Computed values

crystal & symmetry & theory & ΔE_f [eV per atom] \\
\hline
CrZr48Si15 & P1 & DFT-LDA & -0.5 \\